First-principles data

compound	space group	functional	hole mass (along b) [m_e]	hole mass (at 8° from a) [m_e]	hole mass (at 8° from the normal to the ab plane) [m_e]
Li2Cu2ZrS4 (lithium copper zirconium sulfide)	C2/m	r2SCAN meta-GGA	0.39	2.0	12